Task: estimate the rev-vdW-DF2 result for the reaction RuO(dmpd)* → RuO* + dmpd* on Ru(10-15) (dmpd: 2,4-dimethylpentadienyl) (remark: this method missed its lab check).
Answer: forward activation barrier from the adsorbed reactant 0.24 eV

Task: estimate the RPBE//rev-vdW-DF2 result for the elementary step Al(CH3)2Cl* → Al(CH3)Cl* + CH3* on NiAl(110) with mixed Al/Ni termination.
Answer: forward activation barrier from the adsorbed reactant 0.32 eV and transition-state level on the energy profile, with the gas-phase reactant as zero 0.06 eV

Task: estimate the RPBE//rev-vdW-DF2 result for the elementary step CH2CN* → CH2* + CN* on CoSi(100) with mixed Co/Si termination.
Answer: forward activation barrier from the adsorbed reactant 0.95 eV

Q: What does r2SCAN+rVV10//rev-vdW-DF2 give for the decomposition of chemisorbed or physisorbed SiH2F2 to surface-bound SiH2F and F on Ni/Si-terminated NiSi(111) (remark: the same calculation in rev-vdW-DF2 missed its lab check)?
A: The forward activation barrier from the adsorbed reactant is 0.53 eV and the transition-state level on the energy profile, with the gas-phase reactant as zero is 0.23 eV.

Task: estimate the optB88-vdW//rev-vdW-DF2 result for the reaction COH* → CO* + H* on Mo(111) (remark: the same calculation in rev-vdW-DF2 missed its lab check).
Answer: forward activation barrier from the adsorbed reactant 0.41 eV

Q: What does r2SCAN+rVV10//rev-vdW-DF2 give for the reaction C2H6* → C2H5* + H* on N-terminated ε-TaN(10-11) (remark: the same calculation in rev-vdW-DF2 missed its lab check)?
A: The forward activation barrier from the adsorbed reactant is 0.35 eV and the transition-state level on the energy profile, with the gas-phase reactant as zero is -0.34 eV.

Task: estimate the optB88-vdW//rev-vdW-DF2 result for the dissociation of adsorbed Al(C2H5)(acac) into adsorbed Al(C2H5) and adsorbed acac on Al/Rh-terminated RhAl(110) (acac: acetylacetonate) (remark: the same calculation in rev-vdW-DF2 missed its lab check; the surface itself rearranges; DFT didn't follow the whole path).
Answer: forward activation barrier from the adsorbed reactant 1.10 eV

Q: What does r2SCAN+rVV10//rev-vdW-DF2 give for the reaction Rh(Me-amd)* → Rh(CH3NC(CH3)NCH2)* + H* on Rh(111) (Me-amd: N,N'-dimethylacetamidinate) (remark: the same calculation in rev-vdW-DF2 missed its lab check; the slab's lower magnetic state isn't used)?
A: The forward activation barrier from the adsorbed reactant is 0.47 eV.

Q: What does r2SCAN+rVV10//rev-vdW-DF2 give for the reaction Sc(cyclo[C(CH2)CHCHCHCH])* → Sc* + cyclo[C(CH2)CHCHCHCH]* on Al/Sc-terminated Al3Sc(111) precovered with 12.1 N per nm² (surface cell area 1.16 nm²) (remark: the same calculation in rev-vdW-DF2 missed its lab check on clean surfaces' barriers; the surface itself rearranges; the layer rearranges into a lower form than its reference; the layer has a lower arrangement that the search missed; counts from the reactant's rearranged layer; the top may be too high, as its layer is in a higher form than the reactant's; may include a further rebuilding of the surface)?
A: The forward activation barrier from the adsorbed reactant is 2.83 eV.

Task: estimate the rev-vdW-DF2 result for the reaction SiHF* → SiF* + H* on Ir(111) (remark: this method missed its lab check; the saddle is mainly another motion than the bond's breaking).
Answer: forward activation barrier from the adsorbed reactant 0.05 eV

Q: What does r2SCAN+rVV10//rev-vdW-DF2 give for the reaction Mo(N(CH3)2)2(NH2)* → Mo(HN(CH3)2)(N(CH3)2)(NH)* on Mo/N-terminated β-Mo2N(001) (remark: the same calculation in rev-vdW-DF2 missed its lab check)?
A: The forward activation barrier from the adsorbed reactant is 1.14 eV.

Task: estimate the RPBE//rev-vdW-DF2 result for SiCl2CH3* dissociation to CH3* + SiCl2* on Si-terminated WSi2(112) (tetragonal phase) (remark: only an estimate, as no saddle converged).
Answer: forward activation barrier from the adsorbed reactant 1.34 eV

Q: What does optB88-vdW//rev-vdW-DF2 give for the reaction HI* → H* + I* on Sc/Si-terminated ScSi(010) (axes c < a < b) (remark: the same calculation in rev-vdW-DF2 missed its lab check; the saddle is mainly another motion than the bond's breaking)?
A: The forward activation barrier from the adsorbed reactant is 0.10 eV and the transition-state level on the energy profile, with the gas-phase reactant as zero is -0.63 eV.

Task: estimate the optB88-vdW//rev-vdW-DF2 result for the reaction acac* → CH3C(O)CHC(CH2)O* + H* on Al/Co-terminated CoAl(110) (acac: acetylacetonate) (remark: the same calculation in rev-vdW-DF2 missed its lab check).
Answer: forward activation barrier from the adsorbed reactant 0.61 eV

Q: What does optB88-vdW//rev-vdW-DF2 give for the dissociation of adsorbed SiH3CH3 into adsorbed SiH2CH3 and H on F-covered, Si-terminated tetragonal MoSi2(112) (14.5 F nm⁻²) (surface cell area 1.24 nm²) (remark: the same calculation in rev-vdW-DF2 missed its lab check on clean surfaces' barriers; the surface itself rearranges; the layer has a lower arrangement that the search missed; the layer rearranges into a higher form than its reference, and a lower one may exist; may include a further rebuilding of the surface)?
A: The forward activation barrier from the adsorbed reactant is 0.86 eV and the E_TS − E(separately adsorbed products) is 0.93 eV.

Q: What does optB88-vdW//rev-vdW-DF2 give for the reaction CHC* → C2* + H* on Al-terminated Al3Ta(110) (remark: the same calculation in rev-vdW-DF2 missed its lab check)?
A: The forward activation barrier from the adsorbed reactant is 0.93 eV.

Q: What does r2SCAN+rVV10//rev-vdW-DF2 give for H atom transfer from adsorbed RuH(PF3)2 to the Al-terminated RuAl(100) surface, leaving Ru(PF3)2* (remark: the same calculation in rev-vdW-DF2 missed its lab check)?
A: The forward activation barrier from the adsorbed reactant is 0.86 eV.

Task: estimate the optB88-vdW//rev-vdW-DF2 result for the reaction SiClI3* → SiI3* + Cl* on Si-terminated MnP-type RhSi(011) (axes b < a < c) (remark: the same calculation in rev-vdW-DF2 missed its lab check; the path may rise further; only an estimate, as no saddle converged; a reactant or product has no intact minimum).
Answer: forward activation barrier from the adsorbed reactant 0.10 eV and transition-state level on the energy profile, with the gas-phase reactant as zero -0.95 eV

Q: What does optB88-vdW//rev-vdW-DF2 give for the reaction cyclo[C(CH)CHCHCHCH]* → CHCHCHCHCCH* on Si-terminated PtSi(011) (axes b < a < c) (remark: the same calculation in rev-vdW-DF2 missed its lab check)?
A: The forward activation barrier from the adsorbed reactant is 1.66 eV.

Q: What does r2SCAN+rVV10//rev-vdW-DF2 give for the reaction cyclo[CH2CHCHCHCHCH]* → C6H6* + H* on Si-terminated Mo5Si3(110) (remark: the same calculation in rev-vdW-DF2 missed its lab check)?
A: The forward activation barrier from the adsorbed reactant is 0.85 eV.

Task: estimate the rev-vdW-DF2 result for the reaction Ni(Me-amd)2* → Ni(Me-amd)* + Me-amd* on Si-terminated NiSi2(111) (Me-amd: N,N'-dimethylacetamidinate) (remark: this method missed its lab check).
Answer: forward activation barrier from the adsorbed reactant 0.48 eV and transition-state level on the energy profile, with the gas-phase reactant as zero -3.48 eV

Q: What does optB88-vdW//rev-vdW-DF2 give for the reaction Al(CH3)I* → AlI* + CH3* on Al-terminated θ-CuAl2(001) (remark: the same calculation in rev-vdW-DF2 missed its lab check)?
A: The forward activation barrier from the adsorbed reactant is 0.70 eV.

Task: estimate the RPBE//rev-vdW-DF2 result for the reaction cyclo[CH(Si)CHCHCHCH]* → (Cp)* + Si* on Si-terminated ZrSi2(021) (axes c < a < b) (remark: the saddle has no imaginary mode on a rigid slab).
Answer: forward activation barrier from the adsorbed reactant 0.49 eV

Task: estimate the rev-vdW-DF2 result for the elementary step Ti(NH)Br* → TiBr* + NH* on TiN(100) with mixed N/Ti termination (remark: this method missed its lab check; the saddle has no imaginary mode on a rigid slab).
Answer: forward activation barrier from the adsorbed reactant 2.64 eV